{"formula": "hexagonal YN", "sg": "#194", "xc": "DFT (PBEsol)", "remark": "without LO-TO splitting", "highest zone-center phonon frequency [cm⁻¹]": 437}
{"formula": "trigonal Zr₃SSe₅", "sg": "#156", "xc": "HSE06+D3(BJ)", "theoretical smallest direct gap [eV]": 1.480}
{"formula": "orthorhombic ReIr₅", "sg": "#65", "xc": "DFT (r2SCAN)", "volume [Å³ per atom]": 14.3}
{"formula": "rhombohedral CdHgZn₅O₇", "sg": "#160", "xc": "DFT (r2SCAN)", "volume [Å³ per atom]": 13.0}